First-principles data

Formula & Symmetry & System & Theory & Remark & Result \\
\hline
MgRb$_{2}$CsBr$_{5}$ & Immm & Ca substituting for Rb, 1 in every 8 substituted & DD-r²SCANH & doubtful & net magnetic moment of the simulation cell (spin only) 1 Bohr magnetons \\
antifluorite sodium selenide & Fm$\bar{3}$m & P substituting for Se, 1 in every 8 substituted & DFT-PBEsol & - & net magnetic moment of the simulation cell (spin only) 1 Bohr magnetons; largest on-site spin moment 0.304 Bohr magnetons \\
Zn$_{2}$Au$_{3}$Ti & P4/mmm & Mg substituting for Zn, 1 in every 8 substituted & DFT-PBEsol & doubtful & net magnetic moment of the simulation cell (spin only) 3.078 Bohr magnetons \\
Sn$_{3}$GeSi$_{2}$N$_{8}$ & R3m & neutral Si on the N site (next to 1 Ge), 28-atom host supercell & r²SCAN+rVV10 & doubtful & net magnetic moment of the simulation cell (spin only) 0.250 Bohr magnetons; largest on-site spin moment 0.033 Bohr magnetons \\
PdTl$_{2}$ClBr$_{3}$ & Amm2 & neutral Br vacancy (site 2 of 2), 28-atom host supercell & DFT-PBEsol & - & net magnetic moment of the simulation cell (spin only) 1 Bohr magnetons; largest on-site spin moment 0.519 Bohr magnetons \\
H$_{4}$FeO$_{2}$Br$_{2}$ & C2/m & neutral O vacancy, 36-atom host supercell & PBEsol+U & - & net magnetic moment of the simulation cell (spin only) 16 Bohr magnetons; largest on-site spin moment 3.738 Bohr magnetons \\
zinc-blende ZnS & F-43m & Ir substituting for Zn, 1 in 16 & DFT-PBEsol & - & net magnetic moment of the simulation cell (spin only) 3 Bohr magnetons; largest on-site spin moment 1.441 Bohr magnetons \\
Cs3Na3As2 & R-3m & Cd substituting for Na, 1 in 12 & DFT-r2SCAN & doubtful & net magnetic moment of the simulation cell (spin only) 0.220 Bohr magnetons; largest on-site spin moment 0.004 Bohr magnetons \\